{"compound": "calcium lanthanum gallium germanide (CaLaGaGe)", "space_group": "Amm2", "method": "r²SCAN", "atomic volume [Å³/atom]": 26.5}